Simulation summary

| Compound | System | Theory | Remark | Electron Schottky barrier height with polarization pointing away from the interface [eV] | φ_Bn at the interface where P points from the film into the electrode [eV] | Φ_p (P pointing away from the interface) [eV] | Schottky barrier for holes Φ_Bp (P toward the contact) [eV] |
|---|---|---|---|---|---|---|---|
| a shorted capacitor of wurtzite Al0.67Sc0.33N (0001) between Mo(110) electrodes | 8 cation planes thick, ordered alloy with zigzag chains of the rarer cation, bcc Mo strained to fit the film, single domain, with Ga in place of all the outermost cations at its top interface, polarized toward the top interface | PBEsol with a finer k-mesh on r2SCAN+rVV10 geometries | the same calculation in HSE06 missed its lab check | 0.72 | 1.70 | 2.13 | 1.15 |
| P4mm PbTiO₃(001) slab between two SrO-terminated SrRuO₃(001) electrodes held at the same potential | 17 cation planes thick, ending in TiO2, cubic perovskite SrRuO3 strained to fit the film, abrupt single-domain model, with Nb in place of all the outermost cations at its top interface, polarized away from the top interface | LDA on r2SCAN+rVV10 geometries | the same calculation in HSE06 missed its lab check; sensitive to the k-mesh; carriers spilled into the film in r2SCAN+rVV10, so barriers and fields reflect a pinned band edge, not the interface; electrons in the film probably pin an interface's barrier | 0.18 | -0.30 | 1.42 | 1.90 |
| a shorted capacitor of wurtzite Ga0.67Sc0.33N (0001) between Ta(110) electrodes | 8 cation planes thick, ordered alloy with zigzag chains of the rarer cation, bcc Ta strained to fit the film, single domain | r2SCAN+rVV10 | the same calculation in HSE06 missed its lab check; the electrode is strained by up to 6.4%; an interface reacted; rough, as the potential in the film isn't linear | 1.25 | 1.14 | 2.18 | 2.29 |
| short-circuited capacitor of tetragonal P4mm BaTiO₃ (001) between a SrO-terminated SrRuO₃(001) bottom electrode and an Al(001) top electrode | 17 cation planes thick, ending in TiO2, cubic perovskite SrRuO3 and fcc Al strained to fit the film, abrupt single-domain model, polarized away from the top interface | PBEsol with a finer k-mesh on r2SCAN+rVV10 geometries | the same calculation in HSE06 missed its lab check; an electrode reconstructed; sensitive to spin; carriers spilled into the film in r2SCAN+rVV10, so barriers and fields reflect a pinned band edge, not the interface | -0.24 | 0.12 | 2.07 | 1.72 |
| zero-bias MIM junction of FE ZrO₂(001) (Pca2_1) with W(110) on both sides | 8 cation planes thick, bcc W strained to fit the film, abrupt single-domain model, polarization counted from cubic fluorite, with 1 O added for each outermost cation at its top interface, polarized away from the top interface | PBEsol on r2SCAN+rVV10 geometries | the same calculation in HSE06 missed its lab check | 1.60 | 1.66 | 2.24 | 2.19 |
| hexagonal wurtzite GaN(0001) slab between the N-terminated (111) surfaces of two VN electrodes shorted together | 8 cation planes thick, rock-salt VN strained to fit the film, abrupt single-domain model | LDA on r2SCAN+rVV10 geometries | the same calculation in HSE06 missed its lab check; an electrode reconstructed; sensitive to spin; in GaN, electron barriers came out too high and hole barriers too low | 0.72 | 0.95 | 1.26 | 1.02 |
| wurtzite Al₀.₆₇Sc₀.₃₃N (0001) film on a Pt(111) bottom contact and under a W(110) top contact, electrodes shorted | 8 cation planes thick, ordered alloy with zigzag chains of the rarer cation, fcc Pt and bcc W strained to fit the film, abrupt single-domain model, polarized toward the top interface | LDA on r2SCAN+rVV10 geometries | the same calculation in HSE06 missed its lab check; an electrode reconstructed | 1.46 | 1.11 | 1.22 | 1.58 |
| shorted capacitor of polar (Pca21) ZrO2 (001) on Ti-ended TiN(111) and under Mo(110) | 8 cation planes thick, rock-salt TiN and bcc Mo strained to fit the film, abrupt single-domain model, polarization counted from cubic fluorite, polarized away from the top interface | PBEsol on r2SCAN+rVV10 geometries | the same calculation in HSE06 missed its lab check; a band edge is near the Fermi level in r2SCAN+rVV10, so carriers may spill into the film; electrons in the film probably pin an interface's barrier | 1.12 | 0.21 | 2.74 | 3.65 |
| short-circuited TiN(111)/Hf₀.₅Zr₀.₅O₂(001)/TiN(111) capacitor with a polar Pca2_1 film and N-terminated electrodes | 8 cation planes thick, ordered alloy, rock-salt TiN strained to fit the film, abrupt single-domain model, polarization counted from cubic fluorite, with 1/2 O removed for each outermost cation at its top interface, polarized away from the top interface | RPBE on r2SCAN+rVV10 geometries | the same calculation in HSE06 missed its lab check | 2.22 | 3.99 | 2.01 | 0.23 |
| Ag(001)/w-AlN(0001)/Ag(001) capacitor in short circuit | 8 cation planes thick, fcc Ag strained to fit the film, abrupt single-domain model | HSE06 band edges on the r2SCAN+rVV10 line-up | this method missed its lab check; the electrode is strained by up to 7.0%; an electrode reconstructed | 4.08 | 2.58 | 1.55 | 3.05 |
| W(110)/w-Al₀.₆₇Sc₀.₃₃N(0001)/W(110) capacitor in short circuit | 8 cation planes thick, ordered alloy with zigzag chains of the rarer cation, bcc W strained to fit the film, abrupt single-domain model, with 1 N added for each outermost cation at its top interface, polarized away from the top interface | RPBE on r2SCAN+rVV10 geometries | the same calculation in HSE06 missed its lab check; an electrode reconstructed | 2.15 | 1.16 | 0.52 | 1.51 |
| tetragonal P4mm PbZr₀.₅Ti₀.₅O₃(001) ferroelectric capacitor with Ir(001) electrodes under short-circuit boundary conditions | 17 cation planes thick, ending in PbO, ordered alloy, fcc Ir strained to fit the film, abrupt single-domain model | LDA on r2SCAN+rVV10 geometries | the same calculation in HSE06 missed its lab check | 1.13 | 1.17 | 1.21 | 1.17 |
| a shorted capacitor of polar (Pca21) HfO2 (001) between Zr-ended ZrB2(0001) electrodes | 8 cation planes thick, AlB2-type ZrB2 strained to fit the film, abrupt single-domain model, polarization counted from cubic fluorite | PBEsol on r2SCAN+rVV10 geometries | the same calculation in HSE06 missed its lab check | 0.99 | 0.38 | 3.36 | 3.97 |
| hexagonal wurtzite Al₀.₇₅Y₀.₂₅N(0001) slab between the N-terminated (111) surfaces of two HfN electrodes shorted together | 8 cation planes thick, ordered alloy with zigzag chains of the rarer cation, rock-salt HfN strained to fit the film, abrupt single-domain model | r2SCAN+rVV10 | the same calculation in HSE06 missed its lab check; an electrode reconstructed | 2.45 | 1.65 | 0.88 | 1.68 |
| a shorted capacitor of polar (Pca21) Hf0.5Zr0.5O2 (111) between Ru(0001) electrodes | 6 cation planes thick, ordered alloy, hcp Ru strained to fit the film, abrupt single-domain model, polarization counted from cubic fluorite, with Mo in place of all the outermost cations and 1 O added for each outermost cation at its top interface, polarized toward the top interface | spin-polarized r2SCAN+rVV10 on geometries relaxed without spin | the same calculation in HSE06 missed its lab check; rough, as the potential in the film isn't linear; the film became distorted at an interface | 2.00 | 2.39 | 2.68 | 2.29 |
| zero-bias MIM junction of FE HfO₂(001) (Pca2_1) with W(110) on both sides | 8 cation planes thick, bcc W strained to fit the film, abrupt single-domain model, polarization counted from cubic fluorite, with 1/2 O removed and 1/2 N added for each outermost cation at its top interface, polarized toward the top interface | PBEsol on r2SCAN+rVV10 geometries | the same calculation in HSE06 missed its lab check | 1.46 | 1.18 | 2.91 | 3.19 |